DFT results

DFT-LDA run on GaTaO4 [#216] finished: ε∞ (isotropic average) = 2.345, polarization-averaged long-wavelength refractive index = 1.531, ne − no = 0.000
r2SCAN meta-GGA run on Sr2TiSnO6 [#87] (remark: doubtful: the cell and its end members may not have kept one structure) finished: mixing enthalpy with respect to I4/mcm SrTiO3 and I4/mcm SrSnO3 = 4.497 meV per atom